Relaxed structures from a DFT study of OH on Te's site in free-standing monolayer 2H-WTe2

They can include metastable forms and reference structures, such as a clean host or a free molecule. Learned potentials proposed many of the starting structures, and made any amorphous part.

A slab (HOTe71W36, charge +2, net moment 1 μB), relaxed in r2SCAN+rVV10:
109
Lattice="21.2283 0 0 -10.6142 18.3843 0 0 0 20" pbc="T T F"
Te -0.015 2.052 7.983
Te 3.559 2.09 8.31
Te 17.699 2.063 8.326
Te -1.782 5.088 8.325
Te 1.784 5.075 8.322
Te -8.876 17.321 8.309
Te -5.316 17.368 8.337
Te 8.881 17.367 8.322
Te 7.082 2.047 8.378
Te 14.158 2.049 8.376
Te 10.618 2.05 8.394
Te 5.322 5.122 8.365
Te 8.852 5.11 8.409
Te 12.384 5.106 8.403
Te 15.91 5.113 8.367
Te -3.541 8.162 8.377
Te -0.001 8.164 8.354
Te 3.543 8.16 8.389
Te 7.083 8.172 8.401
Te 10.614 8.17 8.407
Te 14.153 8.171 8.403
Te -5.311 11.227 8.394
Te -1.768 11.231 8.394
Te 1.773 11.229 8.388
Te 5.312 11.232 8.404
Te 8.849 11.229 8.402
Te 12.383 11.227 8.409
Te -7.077 14.291 8.379
Te -3.546 14.298 8.395
Te 0 14.299 8.386
Te 3.545 14.298 8.387
Te 7.088 14.301 8.39
Te 10.609 14.279 8.364
Te -1.772 17.369 8.395
Te 1.773 17.364 8.394
Te 5.312 17.367 8.353
W 0 0.216 10.04
H 1.766 1.023 9.957
W -1.595 2.965 10.031
W 1.582 2.958 10.041
W 3.511 0.015 10.116
W 17.733 0.013 10.118
W 0.009 6.083 10.118
W 7.033 0.002 10.174
W 10.618 0.013 10.193
W 14.178 0.011 10.176
W 5.3 3.086 10.162
W 8.838 3.058 10.198
W 12.397 3.056 10.197
W 15.949 3.074 10.16
W 3.527 6.081 10.162
W 7.064 6.125 10.199
W 10.623 6.132 10.21
W 14.161 6.124 10.197
W 17.696 6.098 10.159
W -5.293 9.183 10.197
W -1.766 9.165 10.176
W 1.758 9.169 10.177
W 5.31 9.18 10.199
W 8.845 9.192 10.211
W 12.383 9.183 10.21
W -3.548 12.247 10.193
W -7.074 12.265 10.198
W 0.009 12.256 10.189
W 3.535 12.259 10.194
W 7.088 12.26 10.199
W 10.612 12.269 10.199
W -1.771 15.32 10.189
W 1.774 15.312 10.189
W 5.32 15.342 10.177
W 12.36 15.317 10.162
W -5.33 15.356 10.175
W 8.882 15.354 10.162
O -0.024 2.059 11.014
Te 3.437 2.074 11.916
Te 17.824 2.059 11.897
Te -1.716 4.982 11.898
Te 1.712 4.975 11.911
Te -8.922 17.435 11.917
Te 8.932 17.48 11.911
Te 7.041 2.042 11.981
Te 10.618 2.045 12
Te 14.199 2.045 11.982
Te 5.283 5.098 11.988
Te 8.84 5.102 12
Te 12.397 5.098 12.003
Te 15.949 5.091 11.982
Te -3.517 8.128 11.982
Te -0.001 8.105 11.959
Te 3.518 8.127 11.974
Te 7.07 8.164 12.008
Te 10.615 8.17 12.017
Te 14.167 8.163 12.004
Te -5.306 11.23 12.001
Te -1.764 11.215 11.979
Te 1.768 11.213 11.987
Te 5.307 11.235 11.994
Te 8.848 11.244 12.008
Te 12.385 11.242 12
Te -7.093 14.33 11.98
Te -3.558 14.31 11.977
Te 0 14.299 11.993
Te 3.556 14.31 11.988
Te 7.104 14.339 11.973
Te 10.611 14.325 11.989
Te -5.367 17.398 11.971
Te -1.789 17.374 11.976
Te 1.788 17.369 11.979
Te 5.363 17.397 11.96

A slab (HOTe71W36, charge +1), relaxed in r2SCAN+rVV10:
109
Lattice="21.2283 0 0 -10.6142 18.3843 0 0 0 20" pbc="T T F"
Te -0.016 2.052 7.988
Te 3.555 2.092 8.308
Te 17.7 2.067 8.33
Te -1.784 5.087 8.329
Te 1.782 5.079 8.33
Te 0 8.167 8.35
Te -8.878 17.324 8.308
Te -5.317 17.37 8.348
Te 5.311 17.366 8.349
Te 8.876 17.366 8.329
Te 7.081 2.052 8.381
Te 10.617 2.051 8.394
Te 14.157 2.05 8.381
Te 5.323 5.122 8.367
Te 8.851 5.111 8.404
Te 12.383 5.11 8.404
Te 15.911 5.113 8.364
Te -3.541 8.164 8.382
Te 3.54 8.163 8.385
Te 7.081 8.174 8.404
Te 10.615 8.171 8.404
Te 14.15 8.171 8.402
Te -5.312 11.229 8.393
Te -1.772 11.232 8.391
Te 1.771 11.232 8.391
Te 5.312 11.232 8.397
Te 8.845 11.229 8.402
Te 12.382 11.228 8.404
Te -7.081 14.291 8.379
Te -3.545 14.301 8.392
Te -0.001 14.3 8.385
Te 3.542 14.3 8.39
Te 7.085 14.302 8.386
Te 10.609 14.278 8.366
Te -1.774 17.369 8.391
Te 1.77 17.369 8.392
W 0 0.213 10.042
H 1.769 1.023 9.957
W -1.593 2.964 10.036
W 1.585 2.958 10.042
W 3.5 0.023 10.116
W 17.723 0.018 10.118
W 0.001 6.092 10.118
W 7.042 0.008 10.173
W 10.611 0.012 10.19
W 14.181 0.006 10.174
W 5.289 3.084 10.161
W 8.841 3.063 10.196
W 12.393 3.061 10.195
W 15.949 3.08 10.16
W 3.533 6.089 10.161
W 7.069 6.124 10.196
W 10.615 6.132 10.207
W 14.167 6.122 10.194
W 17.693 6.095 10.16
W -5.301 9.186 10.194
W -1.758 9.167 10.174
W 1.756 9.167 10.175
W 5.302 9.184 10.196
W 8.85 9.191 10.207
W 12.382 9.188 10.206
W -7.076 12.262 10.195
W -3.548 12.253 10.189
W -0.002 12.258 10.186
W 3.543 12.255 10.19
W 7.081 12.264 10.195
W 10.612 12.265 10.195
W -5.332 15.347 10.173
W -1.771 15.323 10.186
W 1.768 15.32 10.186
W 5.321 15.345 10.175
W 8.879 15.346 10.161
W 12.358 15.325 10.16
O -0.022 2.057 11.017
Te 3.435 2.075 11.919
Te 17.821 2.061 11.897
Te -1.718 4.985 11.899
Te 1.713 4.982 11.903
Te -8.924 17.436 11.918
Te 8.926 17.475 11.904
Te 7.041 2.046 11.976
Te 10.618 2.045 11.996
Te 14.195 2.045 11.975
Te 5.286 5.1 11.984
Te 8.84 5.104 11.999
Te 12.395 5.102 11.997
Te 15.947 5.092 11.984
Te -3.518 8.132 11.973
Te -0.001 8.11 11.961
Te 3.516 8.132 11.973
Te 7.069 8.168 11.999
Te 10.616 8.171 12.012
Te 14.162 8.164 11.998
Te -5.307 11.232 11.995
Te -1.769 11.217 11.976
Te 1.766 11.217 11.977
Te 5.307 11.235 11.993
Te 8.845 11.243 12
Te 12.384 11.242 11.997
Te -7.096 14.327 11.976
Te -3.556 14.312 11.975
Te -0.002 14.3 11.988
Te 3.552 14.311 11.979
Te 7.099 14.338 11.971
Te 10.611 14.32 11.984
Te -5.366 17.397 11.96
Te -1.79 17.373 11.976
Te 1.785 17.373 11.975
Te 5.36 17.395 11.961

A slab (HOTe71W36, charge +1), relaxed in r2SCAN+rVV10:
109
Lattice="21.2283 0 0 -10.6142 18.3843 0 0 0 20" pbc="T T F"
Te -0.001 2.042 8.014
Te 3.532 2.063 8.215
Te 17.696 2.063 8.216
Te -1.784 5.091 8.214
Te 1.784 5.091 8.215
Te 0.001 8.166 8.239
Te -8.866 17.358 8.216
Te -5.311 17.365 8.241
Te 5.311 17.365 8.242
Te 8.865 17.358 8.215
Te 7.07 2.049 8.261
Te 10.614 2.047 8.268
Te 14.158 2.049 8.26
Te 5.311 5.109 8.254
Te 8.845 5.108 8.267
Te 12.383 5.108 8.267
Te 15.917 5.108 8.253
Te -3.541 8.162 8.258
Te 3.541 8.162 8.259
Te 7.077 8.17 8.268
Te 10.614 8.17 8.268
Te 14.151 8.17 8.266
Te -5.311 11.233 8.266
Te -1.771 11.231 8.26
Te 1.772 11.231 8.261
Te 5.311 11.233 8.268
Te 8.846 11.234 8.267
Te 12.382 11.234 8.267
Te -7.085 14.301 8.258
Te -3.542 14.299 8.261
Te 0 14.299 8.262
Te 3.543 14.299 8.262
Te 7.084 14.301 8.26
Te 10.614 14.294 8.254
Te -1.771 17.367 8.261
Te 1.771 17.367 8.262
W -0.001 0.12 9.946
W -1.665 3.004 9.945
W 1.664 3.003 9.946
W 3.504 0.02 10.01
W 17.724 0.019 10.01
W 5.277 3.067 10.049
W 15.95 3.067 10.049
W 0 6.089 10.009
W 3.526 6.102 10.048
W 17.702 6.101 10.047
W 8.862 15.344 10.049
W 12.367 15.343 10.048
W 7.059 0.005 10.053
W 10.613 0.003 10.062
W 14.169 0.006 10.053
W 8.836 3.067 10.065
W 12.392 3.065 10.065
W 7.071 6.124 10.065
W 10.613 6.128 10.068
W 14.158 6.125 10.064
W -5.304 9.184 10.063
W -1.765 9.175 10.051
W 1.765 9.174 10.052
W 5.304 9.184 10.065
W 8.846 9.192 10.068
W 12.383 9.191 10.068
W -7.082 12.263 10.064
W -3.54 12.254 10.061
W 0 12.251 10.058
W 3.541 12.255 10.062
W 7.082 12.262 10.065
W 10.614 12.262 10.065
W -5.321 15.332 10.052
W -1.773 15.323 10.059
W 1.773 15.322 10.059
W 5.32 15.332 10.053
O -0.001 2.044 11.019
Te 3.438 2.051 11.803
Te 17.789 2.051 11.802
Te -1.726 5.017 11.801
Te 1.726 5.017 11.801
Te 0 8.125 11.836
Te -8.902 17.444 11.802
Te -5.347 17.385 11.837
Te 5.347 17.386 11.838
Te 8.901 17.444 11.803
Te 7.048 2.044 11.853
Te 10.614 2.044 11.862
Te 14.18 2.045 11.854
Te 5.291 5.098 11.857
Te 8.841 5.105 11.867
Te 12.388 5.105 11.866
Te 15.936 5.098 11.857
Te -3.525 8.146 11.851
Te 3.525 8.146 11.853
Te 7.072 8.168 11.866
Te 10.614 8.171 11.868
Te 14.156 8.168 11.865
Te -5.308 11.234 11.86
Te -1.768 11.222 11.854
Te 1.768 11.222 11.854
Te 5.308 11.234 11.862
Te 8.846 11.239 11.867
Te 12.383 11.239 11.865
Te -7.091 14.321 11.853
Te -3.548 14.306 11.854
Te 0 14.299 11.856
Te 3.548 14.306 11.856
Te 7.091 14.322 11.853
Te 10.614 14.316 11.857
Te -1.781 17.368 11.856
Te 1.78 17.368 11.855
H -0.003 2.043 11.986

A slab (HOTe71W36, net moment 1 μB), relaxed in r2SCAN+rVV10:
109
Lattice="21.2283 0 0 -10.6142 18.3843 0 0 0 20" pbc="T T F"
Te -0.026 2.012 7.949
Te -6.989 14.25 8.24
Te 8.753 17.431 8.182
Te 3.506 2.043 8.287
Te 14.128 2.068 8.33
Te 17.667 2.097 8.305
Te -1.784 5.078 8.285
Te 1.773 5.052 8.319
Te 5.31 5.109 8.333
Te 15.896 5.134 8.328
Te 0.011 8.162 8.313
Te 3.545 8.161 8.341
Te -1.751 11.223 8.343
Te 3.542 14.308 8.344
Te 7.085 14.336 8.337
Te -8.884 17.329 8.34
Te -5.308 17.34 8.323
Te -1.773 17.368 8.343
Te 5.267 17.381 8.324
Te 7.053 2.044 8.363
Te 10.595 2.06 8.365
Te 8.835 5.12 8.362
Te 12.365 5.126 8.375
Te -3.526 8.159 8.35
Te 7.082 8.185 8.375
Te 10.612 8.197 8.386
Te 14.148 8.183 8.356
Te -5.289 11.218 8.377
Te 1.784 11.23 8.361
Te 5.328 11.251 8.378
Te 8.861 11.269 8.356
Te 12.404 11.255 8.373
Te -3.511 14.293 8.37
Te 0.014 14.295 8.352
Te 10.647 14.358 8.411
Te 1.75 17.375 8.361
W 21.089 0.179 9.988
W 1.559 2.894 10.002
W -1.593 2.958 9.993
W 3.527 0.016 10.085
W 14.146 0.039 10.137
W 17.693 0.027 10.079
W 5.243 3.074 10.125
W 15.899 3.101 10.12
W -0.016 6.094 10.082
W 3.539 6.099 10.125
W 17.699 6.086 10.12
W -1.74 9.173 10.137
W 1.771 9.16 10.138
W -8.599 15.236 10.132
W -5.335 15.292 10.14
W 5.307 15.346 10.138
W 8.792 15.503 10.121
H 10.285 16.6 10.077
W -3.557 18.364 10.141
W 10.589 0.013 10.155
W 8.823 3.081 10.16
W 12.382 3.068 10.158
W 7.062 6.124 10.16
W 10.592 6.141 10.172
W 14.154 6.148 10.158
W 5.296 9.186 10.16
W 8.838 9.237 10.172
W 12.406 9.21 10.172
W 15.931 9.16 10.159
W -3.503 12.235 10.155
W 0.004 12.248 10.151
W -7.047 12.309 10.16
W 3.547 12.278 10.155
W 7.113 12.308 10.16
W 10.624 12.259 10.161
W -1.74 15.336 10.152
W 1.78 15.319 10.151
O -0.039 2 10.966
Te 17.783 2.091 11.841
Te 1.706 4.955 11.839
Te -8.941 17.43 11.814
Te 3.386 2.034 11.874
Te 7.014 2.04 11.925
Te -1.718 4.974 11.864
Te 5.273 5.088 11.946
Te 15.934 5.111 11.941
Te -3.502 8.124 11.931
Te 0.01 8.105 11.924
Te 3.521 8.13 11.944
Te -5.284 11.219 11.942
Te 1.78 11.215 11.937
Te 5.324 11.255 11.941
Te -3.521 14.303 11.929
Te 7.102 14.375 11.946
Te 10.645 14.4 11.867
Te -5.355 17.367 11.919
Te 1.768 17.379 11.936
Te 5.319 17.41 11.913
Te 10.597 2.055 11.954
Te 14.17 2.064 11.95
Te 8.823 5.112 11.97
Te 12.379 5.117 11.954
Te 7.069 8.178 11.957
Te 10.612 8.197 11.96
Te 14.162 8.175 11.974
Te -1.746 11.206 11.954
Te 8.859 11.284 11.976
Te 12.406 11.269 11.959
Te 0.014 14.294 11.951
Te 3.554 14.32 11.953
Te -1.787 17.372 11.956
Te 8.822 17.552 11.97
Te -6.999 14.283 12.051

A slab (HOTe71W36, net moment 1 μB), relaxed in r2SCAN+rVV10:
109
Lattice="21.2283 0 0 -10.6142 18.3843 0 0 0 20" pbc="T T F"
Te 0.004 2.041 8.023
Te 3.54 2.063 8.226
Te 17.688 2.065 8.236
Te -1.789 5.1 8.236
Te 1.786 5.097 8.221
Te -8.861 17.351 8.23
Te 8.862 17.354 8.223
Te 7.077 2.049 8.282
Te 10.613 2.048 8.298
Te 14.151 2.051 8.286
Te 5.315 5.111 8.284
Te 8.847 5.11 8.302
Te 12.378 5.111 8.304
Te 15.908 5.115 8.272
Te -3.545 8.17 8.282
Te -0.002 8.172 8.262
Te 3.543 8.166 8.288
Te 7.08 8.172 8.301
Te 10.612 8.172 8.307
Te 14.146 8.173 8.304
Te -5.312 11.234 8.298
Te -1.771 11.236 8.288
Te 1.772 11.234 8.288
Te 5.311 11.233 8.298
Te 8.846 11.231 8.301
Te 12.381 11.232 8.303
Te -7.08 14.295 8.281
Te -3.539 14.298 8.287
Te 0.001 14.299 8.288
Te 3.54 14.298 8.288
Te 7.084 14.298 8.29
Te 10.615 14.289 8.282
Te -5.305 17.362 8.263
Te -1.768 17.366 8.288
Te 1.768 17.366 8.288
Te 5.307 17.365 8.262
W 3.507 0.022 10.021
W 17.729 0.013 10.021
W -0.003 0.109 9.95
W -1.662 3.003 9.951
W 1.675 3.013 9.95
W 0.011 6.09 10.02
W 7.063 0.006 10.073
W 10.613 0.002 10.088
W 14.166 0.004 10.074
W 5.281 3.059 10.065
W 8.835 3.065 10.093
W 12.388 3.065 10.093
W 15.941 3.078 10.066
W 3.516 6.098 10.066
W 7.073 6.128 10.095
W 10.611 6.131 10.104
W 14.16 6.124 10.094
W 17.687 6.111 10.065
W -5.303 9.187 10.093
W -1.769 9.179 10.073
W 1.763 9.178 10.074
W 5.305 9.186 10.094
W 8.844 9.193 10.104
W 12.379 9.193 10.104
W -7.081 12.266 10.093
W -3.539 12.257 10.087
W 0 12.254 10.084
W 3.54 12.256 10.088
W 7.081 12.259 10.094
W 10.612 12.261 10.095
W -8.853 15.339 10.065
W -5.32 15.328 10.073
W -1.771 15.322 10.083
W 1.772 15.322 10.084
W 5.315 15.334 10.074
W 8.864 15.353 10.067
O 0.006 2.04 11.011
Te 3.435 2.05 11.81
Te 17.791 2.054 11.802
Te -1.728 5.017 11.8
Te 1.722 5.012 11.817
Te -0.002 8.121 11.849
Te -8.902 17.446 11.806
Te -5.349 17.387 11.848
Te 8.905 17.451 11.816
Te 7.045 2.042 11.875
Te 10.613 2.042 11.886
Te 14.182 2.044 11.871
Te 5.286 5.093 11.87
Te 8.837 5.103 11.895
Te 12.388 5.104 11.893
Te 15.938 5.099 11.881
Te -3.524 8.147 11.874
Te 3.521 8.143 11.87
Te 7.068 8.168 11.896
Te 10.612 8.172 11.903
Te 14.158 8.168 11.892
Te -5.306 11.237 11.886
Te -1.767 11.223 11.876
Te 1.767 11.222 11.876
Te 5.305 11.236 11.887
Te 8.844 11.243 11.896
Te 12.383 11.244 11.894
Te -7.089 14.325 11.876
Te -3.548 14.308 11.876
Te 0 14.299 11.88
Te 3.549 14.308 11.877
Te 7.093 14.328 11.869
Te 10.617 14.323 11.873
Te -1.782 17.368 11.876
Te 1.781 17.368 11.876
Te 5.351 17.39 11.85
H 0.006 2.04 11.977

A slab (HOTe71W36, net moment 1 μB), relaxed in r2SCAN+rVV10:
109
Lattice="21.2283 0 0 -10.6142 18.3843 0 0 0 20" pbc="T T F"
Te -0.103 2.103 7.948
Te -5.201 17.303 8.204
Te 17.645 2.071 8.286
Te -1.815 5.133 8.287
Te 1.766 5.07 8.294
Te 5.302 5.088 8.335
Te 15.89 5.125 8.331
Te 0.001 8.164 8.321
Te 0.026 14.284 8.347
Te 10.628 14.313 8.332
Te 5.313 17.366 8.32
Te 8.876 17.385 8.292
Te 3.507 2.014 8.371
Te 7.078 2.018 8.357
Te 10.616 2.044 8.355
Te 14.137 2.05 8.357
Te 8.834 5.099 8.388
Te 12.368 5.114 8.377
Te 3.54 8.142 8.374
Te -3.551 8.181 8.357
Te 7.076 8.165 8.38
Te 10.606 8.176 8.371
Te 14.139 8.181 8.376
Te -5.306 11.233 8.353
Te -1.752 11.222 8.36
Te 1.786 11.221 8.368
Te 5.321 11.227 8.368
Te 8.85 11.238 8.378
Te 12.384 11.249 8.386
Te -7.053 14.311 8.355
Te -3.513 14.274 8.374
Te 3.559 14.291 8.368
Te 7.102 14.312 8.372
Te -8.835 17.406 8.37
Te -1.735 17.355 8.375
Te 1.788 17.355 8.36
H 1.548 1.151 9.943
W -0.084 0.304 10.023
W -1.687 3.017 9.988
W 1.464 2.985 10.025
W 14.184 0 10.146
W 17.714 0.025 10.089
W 5.307 3.07 10.134
W 15.923 3.093 10.129
W -0.009 6.096 10.09
W 3.518 6.055 10.138
W 17.667 6.113 10.129
W -1.752 9.166 10.146
W 12.379 15.318 10.132
W -5.281 15.376 10.142
W 5.328 15.352 10.15
W 8.899 15.375 10.136
W -6.819 18.237 10.103
W -3.572 18.335 10.143
W 10.65 0.015 10.16
W 8.846 3.033 10.165
W 12.373 3.062 10.166
W 7.038 6.113 10.168
W 10.606 6.141 10.177
W 14.153 6.128 10.164
W -5.31 9.203 10.165
W 1.752 9.159 10.151
W 5.307 9.185 10.171
W 8.848 9.191 10.179
W 12.368 9.193 10.176
W -3.533 12.219 10.159
W 3.56 12.244 10.166
W -7.048 12.272 10.163
W 0.016 12.253 10.159
W 7.082 12.261 10.17
W 10.608 12.298 10.166
W -1.727 15.296 10.155
W 1.78 15.308 10.159
O -0.149 2.129 11.006
Te 3.404 2.005 11.815
Te -8.88 17.498 11.813
Te 7.043 2.012 11.941
Te 14.179 2.048 11.941
Te 17.782 2.073 11.867
Te -1.75 5.013 11.868
Te 1.69 4.972 11.897
Te -3.529 8.146 11.941
Te -0.005 8.105 11.937
Te 3.517 8.112 11.937
Te -7.066 14.344 11.938
Te -3.524 14.285 11.931
Te 7.117 14.347 11.935
Te -1.75 17.358 11.932
Te 5.363 17.4 11.936
Te 8.922 17.499 11.895
Te 10.617 2.038 11.975
Te 5.27 5.065 11.964
Te 8.825 5.09 11.955
Te 12.38 5.106 11.965
Te 15.927 5.104 11.956
Te 7.067 8.157 11.969
Te 10.609 8.175 11.985
Te 14.151 8.175 11.964
Te -5.302 11.236 11.974
Te -1.751 11.208 11.95
Te 1.779 11.208 11.951
Te 5.317 11.23 11.973
Te 8.853 11.251 11.968
Te 12.387 11.262 11.953
Te 0.023 14.286 11.969
Te 3.567 14.305 11.95
Te 10.632 14.353 11.961
Te 1.802 17.361 11.95
Te -5.243 17.326 12.052

A slab (HOTe71W36, net moment 1 μB), relaxed in HSE06:
109
Lattice="21.1208 0 0 -10.5604 18.2912 0 0 0 20" pbc="T T F"
Te -0.031 2.005 7.959
Te -6.95 14.174 8.231
Te 8.704 17.344 8.186
Te 3.483 2.032 8.283
Te 14.053 2.056 8.323
Te 17.574 2.087 8.303
Te 1.759 5.026 8.322
Te -1.776 5.054 8.283
Te 5.279 5.084 8.326
Te 15.812 5.108 8.321
Te -3.51 8.115 8.347
Te 0.008 8.121 8.311
Te 3.522 8.118 8.336
Te 14.074 8.141 8.344
Te -1.744 11.165 8.337
Te 8.81 11.211 8.343
Te 0.011 14.221 8.347
Te 3.518 14.234 8.336
Te 7.04 14.263 8.324
Te -8.843 17.24 8.345
Te -5.284 17.25 8.319
Te -1.767 17.279 8.336
Te 5.235 17.291 8.319
Te 7.011 2.033 8.36
Te 10.537 2.048 8.356
Te 8.786 5.093 8.351
Te 12.299 5.099 8.366
Te 7.04 8.142 8.365
Te 10.554 8.156 8.376
Te -5.263 11.158 8.369
Te 1.771 11.172 8.356
Te 5.297 11.194 8.372
Te 12.338 11.198 8.363
Te -3.493 14.219 8.365
Te 10.587 14.286 8.407
Te 1.736 17.286 8.355
W 20.977 0.179 9.989
W -1.594 2.95 9.992
W 1.553 2.879 10.002
W 3.512 0.018 10.081
W 10.53 0.013 10.146
W 14.069 0.037 10.129
W 17.593 0.029 10.074
W 5.208 3.062 10.118
W 8.776 3.066 10.15
W 12.314 3.051 10.147
W 15.814 3.088 10.111
W -0.021 6.068 10.08
W 3.52 6.069 10.119
W 7.024 6.092 10.149
W 14.078 6.119 10.146
W 17.604 6.051 10.113
W -1.733 9.128 10.131
W 1.759 9.113 10.132
W 5.266 9.138 10.15
W 15.844 9.112 10.148
W -7.012 12.241 10.149
W -3.487 12.171 10.146
W 0 12.185 10.144
W 3.524 12.217 10.146
W 7.076 12.248 10.148
W 10.563 12.191 10.148
W -8.552 15.147 10.123
W -5.305 15.214 10.132
W 1.767 15.241 10.143
W -1.732 15.259 10.144
W 5.274 15.264 10.129
W 8.732 15.417 10.112
H 10.236 16.5 10.066
W -3.541 18.267 10.133
W 10.533 6.109 10.158
W 8.787 9.191 10.158
W 12.342 9.162 10.158
O -0.046 1.99 10.959
Te 17.682 2.081 11.834
Te 1.697 4.935 11.832
Te 10.584 14.324 11.848
Te -8.898 17.332 11.801
Te 3.371 2.023 11.871
Te 6.976 2.03 11.91
Te 10.539 2.045 11.941
Te 14.092 2.053 11.937
Te -1.717 4.955 11.86
Te 5.247 5.065 11.936
Te 12.311 5.092 11.937
Te 15.844 5.086 11.931
Te -3.49 8.082 11.918
Te 0.006 8.068 11.918
Te 3.502 8.09 11.935
Te 7.03 8.137 11.943
Te 10.555 8.156 11.942
Te -1.741 11.15 11.945
Te -5.26 11.159 11.929
Te 1.768 11.158 11.926
Te 5.295 11.198 11.926
Te 12.338 11.21 11.942
Te -3.503 14.228 11.918
Te 0.012 14.222 11.941
Te 3.53 14.246 11.943
Te 7.058 14.299 11.937
Te -5.329 17.275 11.91
Te -1.78 17.283 11.947
Te 1.753 17.292 11.924
Te 5.284 17.319 11.902
Te 8.776 5.087 11.957
Te 14.085 8.132 11.96
Te 8.81 11.224 11.963
Te -6.961 14.203 12.041
Te 8.768 17.454 11.955

A slab (HOTe71W36, charge -1), relaxed in r2SCAN+rVV10:
109
Lattice="21.2283 0 0 -10.6142 18.3843 0 0 0 20" pbc="T T F"
Te -0.109 2.106 7.857
Te -5.229 17.318 7.964
Te 17.636 2.068 8.199
Te -1.818 5.142 8.199
Te 1.77 5.067 8.211
Te 15.884 5.129 8.242
Te 0.001 8.169 8.233
Te 5.309 17.364 8.233
Te 8.88 17.383 8.21
Te 3.501 1.97 8.311
Te 7.08 1.999 8.294
Te 10.614 2.046 8.26
Te 14.128 2.047 8.283
Te 5.301 5.067 8.252
Te 8.826 5.095 8.314
Te 12.36 5.116 8.304
Te 3.541 8.139 8.297
Te -3.553 8.19 8.283
Te 7.073 8.162 8.308
Te 10.603 8.178 8.293
Te 14.133 8.188 8.304
Te -5.31 11.233 8.26
Te -1.754 11.234 8.28
Te 1.779 11.227 8.298
Te 5.32 11.228 8.286
Te 8.852 11.242 8.308
Te 12.385 11.258 8.314
Te -7.037 14.317 8.294
Te 0.01 14.293 8.256
Te 3.55 14.294 8.298
Te 7.105 14.313 8.297
Te 10.646 14.325 8.252
Te -8.803 17.432 8.31
Te -1.78 17.382 8.35
Te 1.777 17.351 8.28
Te -3.561 14.299 8.351
W -0.088 0.32 9.937
H 1.538 1.155 9.875
W -1.696 3.022 9.895
W 1.448 2.98 9.937
W 17.709 0.021 10.002
W 15.921 3.1 10.043
W -0.008 6.102 10.002
W 17.66 6.111 10.043
W -6.701 18.165 10.03
W 10.676 0.049 10.086
W 8.883 3.034 10.09
W 5.292 3.058 10.055
W 12.356 3.059 10.087
W 3.526 6.047 10.055
W 7.025 6.104 10.091
W 10.596 6.147 10.101
W 14.155 6.127 10.084
W -5.315 9.219 10.087
W -1.741 9.174 10.064
W 1.747 9.154 10.069
W 5.304 9.191 10.092
W 8.85 9.189 10.103
W 12.358 9.199 10.101
W -7.031 12.239 10.09
W -3.549 12.178 10.086
W 3.564 12.242 10.088
W 0.007 12.274 10.083
W 7.075 12.26 10.092
W 10.61 12.313 10.091
W -8.847 15.337 10.055
W -1.717 15.29 10.084
W 1.757 15.305 10.083
W 5.328 15.359 10.069
W 8.909 15.373 10.055
W -5.329 15.558 10.068
W -3.753 18.284 10.068
W 3.568 18.371 10.064
O -0.165 2.138 10.924
Te 3.392 1.97 11.711
Te -8.857 17.526 11.713
Te 14.176 2.046 11.85
Te 17.778 2.074 11.775
Te -1.751 5.016 11.775
Te 1.689 4.965 11.808
Te -3.528 8.149 11.85
Te -3.573 14.309 11.81
Te -1.795 17.388 11.811
Te 8.927 17.503 11.808
Te 7.042 1.997 11.853
Te 10.619 2.042 11.918
Te 5.264 5.045 11.888
Te 8.816 5.087 11.878
Te 12.376 5.108 11.881
Te 15.926 5.105 11.875
Te -0.005 8.103 11.856
Te 3.516 8.107 11.852
Te 7.062 8.154 11.887
Te 10.605 8.176 11.912
Te 14.148 8.177 11.881
Te -5.304 11.232 11.918
Te -1.75 11.213 11.877
Te 1.774 11.21 11.864
Te 5.315 11.231 11.899
Te 8.853 11.256 11.887
Te 12.386 11.27 11.878
Te 0.011 14.293 11.911
Te 3.562 14.308 11.864
Te -7.054 14.351 11.854
Te 7.12 14.351 11.851
Te 10.647 14.368 11.887
Te 1.798 17.359 11.877
Te 5.364 17.402 11.856
Te -5.279 17.347 12.143
